DFT results

Sc₂ZrGa₂(1 0 0) in P4/mbm, 11.4 Å slab; HSE06; calculated E_gap 0.00 eV
WNi3Zn2 in P4/mmm, (101) surface, 7.7 Å film; r2SCAN; density of states within about 0.2 eV of the Fermi energy 0.586 states/eV per atom
LuF₃ in Pm-3m; DD-RSH-CAM; calculated widest gap in the density of states around EF 13.96 eV; calculated HOMO-LUMO energy gap ΔEHL 13.96 eV
IrRh₂Ni₂Al₅ in R3m; LDA; formation energy per atom -0.89 eV/atom
Cd₄Zn₂SeTe₅ in P1; HSE06; calculated widest gap in the density of states around EF 1.310 eV; calculated HOMO-LUMO energy gap ΔEHL 1.310 eV
Sc₃Ir₂Ga₄ in C2/m; HSE06 (remark: doubtful: it includes the strain energy of another functional's geometry); formation energy per atom -0.92 eV/atom
Sr₂Cu₂In₂Se₅S in Cm; r2SCAN; CBM effective mass 0.17 m_e
InAl2B2As5 in Cm, Pb substituting for Al (site 2 of 2), 1 in 6; HSE06; substitution energy 2.88 eV
Mn₂Co₄PdPtNi₈ in I-42m; r2SCAN; density of states within about 0.4 eV of the Fermi energy 0.884 states/eV per atom; spin polarisation of the electronic states near the Fermi level -62.77 %; maximum site-projected spin moment 3.512 Bohr magnetons
KBaHgSb(1 1 0) in F-43m, 8.7 Å slab; HSE06; mean NN distance 3.512 Å; film thickness measured between the outermost atomic centers 6.535 Å; smallest interatomic separation 3.452 Å
Ag₅Al, (11-20) thin film, approx. thickness: 9 Å, orientation: {110} (parent cubic basis); r2SCAN; calculated E_gap 0.00 eV
HfZr3Al2C2 in P3m1, N substituting for C (next to 6 Zr), 1 in 8; r²SCAN+SOC; density of states within about 0.4 eV of the Fermi energy 0.323 states/eV per atom
SrCu₂Al₃ in Cmcm, Ga_{Al} center (7-fold site), 1/12 substitution; r²SCAN+SOC; density of states within about 0.4 eV of the Fermi energy 0.218 states/eV per atom
CsRb₂Ag₃Sb₂ in R-3m; r2SCAN; compression modulus 19 GPa
Ti3Cu2 in I4/mmm, (110) surface, 6.5 Å film; PBEsol; density of states within about 0.2 eV of the Fermi energy 1.072 states/eV per atom
PbC₂N₂S₂ in C2/c, V_{C}× center, 28-atom simulation cell; HISS; calculated widest gap in the density of states around EF 2.629 eV; calculated HOMO-LUMO energy gap ΔEHL 2.629 eV; total magnetization of the cell 2 Bohr magnetons; maximum site-projected spin moment 0.576 Bohr magnetons